Computed values

InGaZnO4 with an amorphous structure, Zn atom (bonded to 5 O; 2.66 Å from the defect) at interstitial H (charge +1; as a hydroxyl; nearest metals Ga at 2.5 Å, Zn at 2.5 Å, Zn at 2.7 Å, Ga at 2.8 Å and Ga at 3.0 Å) | DFT (r2SCAN) (remark: such values missed their lab check; a learned potential made the glass; includes a lasting rearrangement of the glass) | ⁶⁷Zn NQCC (C_Q): 15.8 MHz | electric field gradient asymmetry parameter: 0.65
a-InZnO (In:Zn = 1:3), Zn atom (bonded to 4 O at 1.94 to 2.03 Å) (the higher in coupling of 2 such), defect-free, quenched sample 1 | r2SCAN with semicore states (remark: such values missed their lab check; a learned potential made the glass) | ⁶⁷Zn NQCC (C_Q): 21.6 MHz